formula; space group; case; functional; remark; incompressibility [GPa]
FePt6Pd; P4/mmm; -; MACE-MPA-0 (machine-learned potential); -; 238
Mn4PdNi; Amm2; -; MACE-MPA-0 (machine-learned potential); -; 92
CrPt9Au2; P4/mmm; -; MACE-MPA-0 (machine-learned potential); -; 218
Ga4C3; R-3m; -; r2SCAN; -; 147
Au2Se; P-3m1; -; MACE-MPA-0 (machine-learned potential); -; 93
Mo2RhNi; P4/mmm; -; PBEsol; -; 278
Ti5Co4Al; P4/mmm; -; LDA; doubtful: it relaxed to a cell whose proportions differ from the given one's by over 8%; 176
Pt3PdNi4; P4mm; -; PET-OMat-S (machine-learned potential); -; 205
K2Na2PoTe; P4/nmm; -; PBEsol; -; 17
TiFe4In; F-43m; -; LDA; doubtful; 205
Co3Ni5Si4; P3m1; -; SevenNet-l3i5 (machine-learned potential); -; 224
In4SnSb2Se; Ama2; -; PET-OMAD-S (machine-learned potential); -; 40
MgHg5S6; C222; -; r2SCAN; -; 58
LaZn2In; Pmma; -; PET-OMat-S (machine-learned potential); -; 56
Ag2Zn2AlGaS6; P1; -; HSE06; -; 68
MoRuCo; Amm2; -; MACE-MPA-0 (machine-learned potential); -; 273
Ta3Pt5; Cmmm; -; PET-OMat-S (machine-learned potential); -; 234
LiSr2AgP2; Amm2; -; PET-OMat-S (machine-learned potential); -; 49
UAgGa; P63/mmc; -; SevenNet-0 (machine-learned potential); -; 67
C4Cl3CoO4Si; R3; -; HSE06+D3(BJ); -; 8
SrGa2P2; P63/mmc; -; PET-OMAD-S+D3(BJ) (machine-learned potential); -; 71
Cs2KHfOF5; I4mm; -; PBEsol; -; 35
SrCuZnAs2; C2; -; PET-OMAD-S (machine-learned potential); -; 61
Li2MgSnSe4; I-4; -; MACE-MPA-0 (machine-learned potential); -; 27
Hf2Sn2C3O; R-3m; under an applied pressure of 15 GPa; r2SCAN; -; 246
AsPTe3; C2/m; -; rVV10; -; 39
MgZr2Pt9; P4/mmm; -; EAM (force field); -; 127
BaYMn4P4; P4/mmm; under an applied pressure of 3 GPa; MACE-MPA-0 (machine-learned potential); -; 111
Pt2TeSe6; P-31m; -; optB88-vdW; doubtful: it relaxed to a cell whose proportions differ from the given one's by over 8%; 33
Mg3TaAu4; P4/mmm; -; HSE06; -; 108
LaPdPtGe2; C2; -; MACE-MPA-0 (machine-learned potential); doubtful: it relaxed to a cell whose proportions differ from the given one's by over 8%; 96
YCrNi6; P4/mmm; -; LDA; -; 191